First-principles data

formula	case	functional	remark	result
amorphous mixed oxide of indium, gallium and zinc in the atomic proportions 1:2:1	Ga atom (bonded to 4 O; 3.17 Å from the defect) at interstitial H (charge -1; as H on metal; nearest metals Zn at 1.6 Å, Ga at 1.8 Å, Ga at 2.6 Å, Ga at 3.2 Å and In at 3.2 Å)	r2SCAN	such values missed their lab check; a learned potential made the glass; usually not the lowest form at this charge; includes a lasting rearrangement of the glass; the sign means little, as η is near 1	C_Q (e²qQ/h) of ⁷¹Ga 15.4 MHz; electric field gradient asymmetry parameter 0.99
C on O's site near the interface of amorphous HfO2 on amorphous InGaZnO4	1.0 Å into the amorphous InGaZnO4 from interface 2	HSE06	one site in one model; one charge is only metastable; the glass itself may hold the carrier; includes a wider rearrangement of the stack; this method missed its lab check	defect level (+6/+5) above EV of a-InGaZnO4 3.46 eV; defect level (+6/+4) above EV of a-InGaZnO4 2.81 eV; defect level (+3/+2) above EV of a-InGaZnO4 2.76 eV; defect level (+2/+1) above EV of a-InGaZnO4 3.19 eV; defect level (+1/0) above EV of a-InGaZnO4 2.97 eV